DFT results

At the r2SCAN+U level, V4Mo2O13 in C2/m shows a net magnetization of 0.32 μB/atom. At the r2SCAN level, Pd4Se in P-421c shows a net magnetization of 0.00 μB/atom. According to r2SCAN+rVV10, TaNiTe5 in Cmcm has a net magnetization of 0.00 μB/atom. According to r2SCAN, TiFeAs in P-62m has a net magnetization of 0.00 μB/atom. At the r2SCAN level, CaTaN2 in R-3m shows a net magnetization of 0.00 μB/atom. At the r2SCAN level, BaIn2 in Imma shows a net magnetization of 0.00 μB/atom. At the r2SCAN+rVV10 level, Tl4TeSe3 in C2/c shows a net magnetization of 0.00 μB/atom. At the HSEsol level, defect chalcopyrite cadmium indium telluride shows a net magnetization of 0.00 μB/atom. According to r2SCAN, NaYMgWO6 in P21 has a net magnetization of 0.00 μB/atom. At the r2SCAN level, Sr(H2PO2)2 in C2/c shows a net magnetization of 0.00 μB/atom. At the r2SCAN level, KCo2Se2 in I4/mmm shows a net magnetization of 0.00 μB/atom. At the r2SCAN level, Mg2Ir12Si7 in P-6 shows a net magnetization of 0.00 μB/atom.